Simulation summary

Ca on Hf's site next to interstitial Li in monoclinic HfO2 in P21/c (charge 0, spin 1/2, about C1 symmetry, nucleus: Hf with 7 O at 2.04 to 2.24 Å, 3.43 Å from the atom with the most spin) was studied in DD-PBE0 on HSE06 geometries (remark: this charge is never the stable one; the isotropic part lacks core polarization), where its Hf-177 isotropic HFCC equals -8.91 MHz and its ¹⁷⁷Hf dipolar HFC A$_{dip}$ (A∥ = A$_{iso}$ + 2A_dip) equals 0.38 MHz.
Al$_\text{Zr}$-Ti$_\text{Hf}$ in ordered Hf$_{0.5}$Zr$_{0.5}$O$_2$ in Pc (polar orthorhombic phase, Hf and Zr in alternate (001) planes, charge -2, spin 1/2, about C1 symmetry, nucleus: Hf with 7 O at 2.02 to 2.31 Å, 3.78 Å from the atom with the most spin) was studied in PBEsol on HSE06 geometries (remark: hardly checked against measurements for such a metal; the isotropic part lacks core polarization), where its Hf-177 isotropic HFCC equals 1.79 MHz and its ¹⁷⁷Hf dipolar HFC A$_{dip}$ (A∥ = A$_{iso}$ + 2A_dip) equals 0.31 MHz.